Simulation summary

Ir thermal ALD (CpIr(C2H4)2/purge/HCOOH/purge) on Ir(211), doses: 10 Pa for 2 s then 100 Pa for 10 s, with 5 s purges; a mean-field microkinetic model on optB88-vdW//rev-vdW-DF2 (worse than guessing on published processes) (remark: this model missed its lab check; every site acts as a step edge in the model; the precursor already loosens a ligand as it lands; the model has no sink for the precursor's carbon, so any that stays limits growth; self-limited growth, with solid C favoured); net Ir growth per cycle (100 °C): 0.43 atoms/nm²; net Ir growth per cycle (400 °C): 3.4 atoms/nm²